First-principles data

We ran HISS on tetragonal BaNiPF in P4/nmm, #129 ((001)-plane biaxial strain: +1.6%) and found that its D(E) averaged from about 0.2 eV below to about 0.2 eV above EF is 0.254 states/eV per atom.
We ran DFT (r2SCAN) on tetragonal LaCoAl5 in P4/mmm, #123 (1.5 GPa) and found that its D(E) averaged from about 0.2 eV below to about 0.2 eV above EF is 0.252 states/eV per atom.
When orthorhombic La2InSi in Amm2, #38 is calculated with TPSS, the D(E) averaged from about 0.2 eV below to about 0.2 eV above EF is 1.019 states/eV per atom and the average Fermi velocity is 2.258 10⁵ m/s.
When rhombohedral Au2CuZn4 in R-3m, #166 is calculated with DFT (PBEsol), the D(E) averaged from about 0.2 eV below to about 0.2 eV above EF is 0.274 states/eV per atom.